1. B-Nb2O5 (C2/c), B on O's site, on the 8f site with 2 Nb neighbours at a mean 1.94 Å: HSE06 (remark: a lower state may be missing; an unsure finite-size correction; the host's gap is unsure) E(4+/5+) - E_VBM 3.26 eV, E_CBM - E(4+/5+) 0.82 eV
2. InP, vacancy–P complex (VIn–PIn), charge -1, atom: In with 4 P at 2.52 to 2.60 Å, 4.0 Å from the defect: r2SCAN ΔSCF (remark: such values missed their lab check, which had only other elements; one k-point can split like atoms by about 0.3 eV) In 3d core-level shift (CLS) referenced to the ideal bulk crystal -0.55 eV, initial-state contribution to the In 3d core-level shift relative to the perfect crystal -0.53 eV, final-state term of the In 3d CLS (referenced to the defect-free bulk) -0.02 eV
3. Si0.5Ge0.5(100)-(2×1), with one H on each dimer atom, etch step (*Ge)(*Si)(*SiH)Ge(OH) + H2O(g) → (*Ge)(*SiH)Ge(OH)2 + *SiH (H2O breaking the Ge-Si back bond), at the Ge that starts bonded to O at 1.81, Si at 2.40, Si at 2.48 and Ge at 2.45 Å, whose 2.40 Å bond breaks, 1.22 nm² cell: rev-vdW-DF2//r2SCAN+rVV10 (remark: not checked against measurements; one random arrangement of the alloy) initial-state adsorption energy Ead (negative for binding) -0.46 eV, ΔE_rxn from isolated reactants to product 0.28 eV
4. a-Ga2O3, Ga atom (bonded to 4 O; 3.36 Å from the defect) at an O vacancy (charge +2; the missing O was bonded to 4 Ga; nearest metals Ga at 2.1 Å, Ga at 2.2 Å, Ga at 2.3 Å, Ga at 2.5 Å and Ga at 3.4 Å): r2SCAN (remark: not checked against measurements; a learned potential made the glass; without the cell's charged background, about 0.2 eV higher per unit of positive charge; with the core hole its sign may differ) initial-state chemical shift of the Ga 1s binding energy from its mean in the defect-free film 0.26 eV, initial-state contribution to the Ga 1s binding energy shift, referenced to the same atom with no defect present 0.12 eV
5. layered hexagonal phase of AlN containing magnesium at 16.7% and silicon at 16.7% of the cation sites, constrained to stay flat, Al32Mg8Si8N48 SQS supercell, one configuration, coherent with wurtzite (0001) at -1% biaxial strain: HSE06 on r2SCAN+rVV10 geometries (remark: this method missed its lab check) calculated E_gap (counting any defect levels) 4.34 eV
6. (0001) surface of β-Si3N4 with OH and NH coverages of 6.0 and 6.0 nm⁻², Zn atom (in C2H5Zn; bonded to C, and to O of the surface) of the adsorbed product of the step O-H* + ZnEt2 → O-ZnEt* + C2H6, surface concentration Γ = 0.67 nm⁻²: HSE06 ΔSCF on r2SCAN+rVV10 geometries (remark: not checked against measurements; the surface is metastable, as it has a lower form; the product may have lower forms) Zn 2p3/2 CLS relative to Zn with 2 C neighbors in gaseous Zn(C2H5)2 0.18 eV
7. Hf0.5Zr0.5O2 on SiO2/Si(001), O atom (bonded to 2 Si at 1.61 to 1.65 Å with an angle of 148°; 2.2 Å from the defect's centre; 1.1 Å into the amorphous SiO2 from the Si/SiO2 interface at the channel's upper face) at an O vacancy (charge 0; 0.1 Å into the amorphous SiO2 from the Si/SiO2 interface at the channel's upper face) in a stack: r2SCAN ΔSCF on HSE06 geometries (remark: atoms' shifts narrowly missed their lab check; one small model of the interface) ΔEB(O 1s) relative to the same atom in the defect-free system -0.08 eV
8. hydroxyl-terminated bixbyite In2O3(111) with 3.4 bridging OH groups per square nanometer, surface In atom (bonded to 5 O; 1.5 Å below the adsorbate-free surface's top heavy atom) beside the adsorbed product of the step O-H* + AlCl3 → O-AlCl2* + HCl, surface concentration Γ = 0.56 nm⁻²: r2SCAN ΔSCF on r2SCAN+rVV10 geometries (remark: its lab check passed, but had no case like this; the product may have lower forms) In 3d5/2 chemical shift referenced to the substrate's own In 3d5/2 line 0.52 eV, initial-state In 3d5/2 chemical shift referenced to the substrate signal 0.47 eV, In 3d5/2 core-level shift from the substrate line (final-state part only) 0.05 eV
9. clean (0001) surface of ruthenium, band of the bend of CH bonded to two C and Ru (mixed with the bend of CH bonded to two C and two Ru; the 2nd highest in wavenumber of 6 such; one mode per cell) at the reacting site before the step C5H5* → C5H4* + H* (earlier: Cp is adsorbed alone), lateral cell size 1.0 nm²: r2SCAN+rVV10 (remark: not checked against measurements) IR intensity per cell with the field normal to the surface 0.0 km/mol
10. SiH3SiH2SiH2 adsorbed on the Co/Si-terminated (100) surface of CoSi at an acetylacetonate precoverage of 2.6 nm⁻², 1.56 nm² cell, acac: acetylacetonate: rev-vdW-DF2 shortest adsorbate-to-substrate Si–Co bond distance 2.26 Å, shortest Si_ads–Si_surf distance 2.44 Å, shortest adsorbate-to-substrate H–Co bond distance 1.52 Å, longest Si-H bond length in the adsorbate 1.86 Å, longest Si–Si bond in the adsorbed species 2.62 Å
11. adsorbed Al(CH3)2 on NiAl(110) (mixed Al/Ni termination, CH3 precoverage 7.5 nm⁻²), simulation cell of 0.94 nm² in the surface plane: RPBE//rev-vdW-DF2 (remark: the same calculation in rev-vdW-DF2 missed its lab check on clean surfaces; the layer rearranges into a higher form than its reference, and a lower one may exist; an adsorbed state may be short-lived; the layer has a lower arrangement that the search missed) formation energy E_f with respect to solid aluminum and gaseous CH4 and H2 2.11 eV, weakening of adsorption relative to the clean surface (positive if weaker) 1.29 eV
12. amorphous 10:1:1 indium-gallium-zinc oxide, In atom (bonded to 6 O; 3.28 Å from the defect) at an O vacancy holding one H (charge -1; as H on metal; the missing O was bonded to 4 In; nearest metals In at 2.0 Å, In at 2.0 Å, In at 2.5 Å, In at 2.5 Å and Zn at 3.4 Å): HSE06 on r2SCAN geometries (remark: such values missed their lab check, which had only other elements; a learned potential made the glass; it may ionize in a larger cell; metals trap two of the electrons, and in HSE06 such forms are almost never as stable as charge +1) nuclear quadrupole interaction constant C_Q(¹¹⁵In) 186 MHz
13. HfO2(-111) (monoclinic, hydroxylated, 2.3 terminal OH nm⁻² + 2.3 bridging OH nm⁻²), C atom (in C12H30N4W; bonded to N and 3 C; C-N 1.51 Å, C-C 1.53 to 1.54 Å) of reacted W(NtBu)2(NMe2)2 (turned into C12H31N4OW (with OH from the slab, on Hf and O)), surface concentration Γ = 0.57 nm⁻²: r2SCAN on r2SCAN+rVV10 geometries (remark: other products may be lower) Bader charge on C in the ground state 0.38 e, net Bader charge of the core-ionized carbon atom, core-hole charge included -0.68 e, change in adsorbate Bader electron population from the ground state to the core-hole state (overestimates electron transfer) 0.18
14. monoclinic ZrO2, Sr on the Zr site (SrZr), charge -1, spin 1/2, about C1 symmetry, nucleus: O with 2 Zr at 2.04 to 2.11 Å, 1 O at 2.09 Å and 1 Sr at 2.38 Å, with the most spin: HSE06 (remark: this charge is never the stable one) a_iso(¹⁷O) -54.3 MHz, uniaxial hyperfine constant b of the oxygen-17 nucleus (A∥ = a + 2b) -90.4 MHz, electric quadrupole interaction constant eQV_zz/h of O-17 -9.18 MHz, electric field gradient asymmetry parameter 0.26, net spin within the atom's Voronoi cell 0.559 electrons, atomic s spin population ρs (PAW sphere) 0.010 electrons
15. clean (100) surface of Cu, reaction N2H4 → NH2* + NH2* (dissociative adsorption), 1.01 nm² slab cell: RPBE//r2SCAN+rVV10 (remark: r2SCAN+rVV10 missed its lab check on barriers) activation energy from the adsorbed state 0.77 eV, ΔE‡ measured from the infinitely separated reactants 0.56 eV, backward reaction barrier 2.04 eV
16. breaking of the silicon–oxygen bond of Si(OSiH3)3-OH, a cluster mimicking SiO2, by the F⁻ anion with the NH4⁺ cation in water, microsolvated by 3 additional H2O, c(preassociated etchant) = 1 mol/L, associative path: LC-ωPBE-D3(BJ)/SMD//B3LYP-D4 (remark: this method missed its lab check) ΔGIM relative to the sum of the isolated reactants (adduct intermediate, T = 25 °C) 30.9 kJ/mol, G(TS2) − G(separated reactants) for Si–O bond breaking with H transfer at 25 °C 68.4 kJ/mol, ΔGPC relative to isolated reactants (T = 25 °C) 51.4 kJ/mol
17. bare GaAs(110) slab, etch step *GaBr + HBr(g) → *GaBr-Br + H (on 1 As), where Br is shared with Ga (HBr splitting its H-Br bond; once the site has reacted with 1 HBr), periodic slab with a lateral area of 1.35 nm²: r2SCAN+rVV10 (remark: not checked against measurements; a barrierless path may exist; a higher saddle may lie on the way; the molecule first splits at other atoms; the saddle covers only a later part of the step) forward barrier from the starting geometry of the path 0.95 eV, transition-state energy minus the sum of the isolated reactant energies -0.46 eV
18. α-cristobalite SiO2(101) slab with 4.9 single Si–OH groups per square nanometer of surface, reaction Sn-O-H* + ZnEt2 → Sn-O-ZnEt* + C2H6 (next cycle's ligand exchange; following O-H* + SnCl4 → O-SnCl3* + HCl and then O-SnCl3* + H2O → O-SnCl2(OH)* + HCl and then O-SnCl2(OH)* + H2O → O-SnCl(OH)2* + HCl and then O-SnCl(OH)2* + H2O → O-Sn(OH)3* + HCl; the grafted Sn is bonded to one O and one OH of the surface), periodic cell with a 1.63 nm² cross section: transition-state theory on RPBE//r2SCAN+rVV10 (remark: r2SCAN+rVV10 missed its lab check on barriers; the starting surface has a lower form) log10 of the pseudo-first-order rate constant (s⁻¹) for reaction of a free site with the gas at 1 Torr and 100 °C -9.5, log10 of the pseudo-first-order rate constant (s⁻¹) for reaction of a free site with the gas at 1 Torr and 200 °C -7.3, log10 of the pseudo-first-order rate constant (s⁻¹) for reaction of a free site with the gas at 1 Torr and 300 °C -5.9, log10 of the pseudo-first-order rate constant (s⁻¹) for reaction of a free site with the gas at 1 Torr and 400 °C -4.8
19. Mo(110)-(2×1)-O, 0.5 ML O in threefold hollow sites, one impact of a neutral 50 eV Ar atom, incident at 75° from the normal, on a line that passes 1.77 Å from O 1.1 Å above the top and 0.94 Å from O 1.1 Å above the top, slab at 0 K: r2SCAN molecular dynamics (remark: not checked against measurements; one trajectory, not a mean) number of the slab's bonds left broken between the atoms that remain, after relaxing 2, number of bonds formed in the slab between the remaining atoms after relaxation 2
20. 4H-SiC (P63mc), Mg–B complex (MgSi–BC), C_h plus Si_h, net spin 0 μB at charge +3, 1 μB at charge +2, metastable at charge +2: r2SCAN (remark: it has rearranged away from the named sites; the same atoms are lower as another defect; one charge is never the lowest (negative U); one charge would lose its carrier to a band; such energies were too low in their lab check) photon energy of vertical emission on electron capture at charge +3, if radiative 1.22 eV, E_abs for hole photoemission to the valence band from q = +3 (vertical) 1.38 eV
21. Re_6/TaC(100) (clean surface), putative global minimum, unreacted with the surface: RPBE (remark: the same calculation in r2SCAN+rVV10 missed its lab check) cluster binding energy per atom vs. separated adatoms on the surface (positive = bound) 1.87 eV, dissociation energy for loss of one atom as an isolated adatom 1.73 eV, formation energy per atom relative to the bulk metal 1.55 eV, energy released per atom on forming the adsorbed cluster from free gas-phase atoms (positive if exothermic) 5.49 eV, splitting energy into 4-atom + 2-atom adsorbed clusters 2.02 eV, splitting energy into 3-atom + 3-atom adsorbed clusters 3.20 eV
22. Cu2O bulk (Pn-3m), etch reaction 1/2 Cu2O(s) + HCl(g) + NH3(g) → CuCl(NH3)(g) + 0.5 H2O(g): HSE06-D3(BJ)//r2SCAN+rVV10 (remark: only r2SCAN+rVV10 has a lab check's verdict) total reaction energy per atom removed -0.27 eV
23. MgO, Nb on the Mg site (NbMg), N↑ − N↓ equivalent to 0 μB at q = +3 and 1 μB at q = +2: HISS (remark: the carrier changes its orbital on the way; from an extrapolated curve; such barriers missed their lab check, and real ones can be far lower) electron capture barrier Eb (classical, CCD, initial charge state q = +3) 2.32 eV
24. BN in the cubic F-43m structure with 3.12% of the N atoms replaced by Si (2.7×10²¹ cm⁻³), neutral dopants in a periodic supercell, lattice constants fixed at the undoped r2SCAN values, 3m site symmetry, without SOC: TASK on r2SCAN geometries (remark: not checked against measurements; another form is close in energy, and other methods may prefer it; one dopant per cell can't show mixed charge states) free carriers per dopant in the host bands 0.00